lead orthogermanate (Pb2GeO4) (P42/mbc, no. 135) by r²SCAN => density 8.40 g/cm³, energy above competing phases 43 meV/atom, cohesive energy 4.48 eV/atom
Zr2InC MAX phase by r²SCAN => density 6.98 g/cm³, energy above competing phases -37 meV/atom, states at Fermi level 0.26 per eV per atom; vs measured: density 7.1 g/cm³
La3Ga3Al2SnO14 (P321) by r²SCAN => density 5.62 g/cm³, energy above competing phases 17 meV/atom, cohesive energy 5.98 eV/atom
NaGdTi2O6 (Pmn21, no. 31) by r²SCAN+U => density 5.55 g/cm³, energy above competing phases 26 meV/atom
spinel CuRh2Se4 by r²SCAN+rVV10 => density 7.20 g/cm³, energy above competing phases -27 meV/atom, cohesive energy 4.27 eV/atom, states at Fermi level 0.74 per eV per atom
Bi2MnScO6 (P21/c, no. 14) by r²SCAN => density 8.14 g/cm³, energy above competing phases 71 meV/atom, cohesive energy 4.96 eV/atom
gadolinium aluminum garnet (GAG) by r²SCAN => density 5.98 g/cm³, energy above competing phases -7 meV/atom, cohesive energy 6.72 eV/atom; vs measured: density 5.95 g/cm³ (garnet)
K5AuCl4 (C2/m, no. 12) by rev-vdW-DF2 => density 2.78 g/cm³, energy above competing phases 24 meV/atom
Pd2SnSe3 (P-3m1, no. 164) by r²SCAN => density 7.41 g/cm³, energy above competing phases 52 meV/atom, cohesive energy 3.55 eV/atom, states at Fermi level 0.74 per eV per atom
Sc5ZrCo4 (P4/mmm, no. 123) by r²SCAN => density 5.11 g/cm³, energy above competing phases -6 meV/atom, cohesive energy 4.74 eV/atom, states at Fermi level 0.44 per eV per atom
YMo16O44 (P1, no. 1) by r²SCAN+U => density 4.06 g/cm³, energy above competing phases 3 meV/atom
La2Au (Pnma, no. 62) by r²SCAN+D4 => density 8.70 g/cm³, energy above competing phases -10 meV/atom, states at Fermi level 0.89 per eV per atom
orthorhombic cupric sulfide by rev-vdW-DF2 => density 4.70 g/cm³, energy above competing phases -28 meV/atom, states at Fermi level 0.30 per eV per atom; vs measured: CuS (hexagonal, P63/mmc): density 4.68 g/cm³ (293 K)
Pd4V2O9 (P-3c1) by r²SCAN+U => density 6.66 g/cm³, energy above competing phases 252 meV/atom, states at Fermi level 0.37 per eV per atom
Ba5Sb2O2 (Cc, no. 9) by r²SCAN+rVV10 => density 5.12 g/cm³, energy above competing phases 37 meV/atom, cohesive energy 4.49 eV/atom
YRh2B2C (I4/mmm, no. 139) by r²SCAN => density 7.42 g/cm³, energy above competing phases -4 meV/atom, cohesive energy 6.49 eV/atom, states at Fermi level 0.34 per eV per atom